{"compound": "short-circuited Rh/o-Hf₀.₅Zr₀.₅O₂/Rh heterostructure (polar Pca2_1 phase, all layers (111)-oriented)", "system": "6 cation planes thick, ordered alloy, fcc Rh strained to fit the film, abrupt single-domain model, polarization counted from cubic fluorite, with 1 O removed for each outermost cation at its top interface, polarized toward the top interface, at the interface that the polarization points away from", "method": "r²SCAN+rVV10", "remark": "not checked against measurements", "areal density of contacts from the film's Hf to the electrode's Rh [per nm²]": 15.5, "shortest length of contacts from the film's Hf to the electrode's Rh [Å]": 2.94, "mean length of contacts from the film's Hf to the electrode's Rh [Å]": 3.38}